DFT results

A lattice Si atom given an initial recoil energy in SiO2 (α-quartz structure, bonded to 4 O, 180-atom cell at 0 K, kicked about 3° off the line of one of its bonds, away from that neighbour, 66° from pointing at a bonded neighbour, 68° from the c axis, on a line that passes 1.4 Å from the Si atom 4.7 Å ahead, one trajectory after a recoil of 39.1 eV) was studied in HSE06 on r²SCAN geometries (remark: not checked against measurements), where its highest potential energy of any trajectory frame, referenced to the ideal crystal equals 32.93 eV.
gaseous Zr(NMe2)(OH) (name: (dimethylamido)(hydroxo)zirconium) was studied in ωB97M-V//ωB97X-D3(BJ) (remark: a ground state's spin is unsure; spin-contaminated), where its E(cation//cation) − E(cation//neutral) equals -0.28 eV and its anion relaxation energy (E_relaxed − E_neutral geometry) equals -0.15 eV.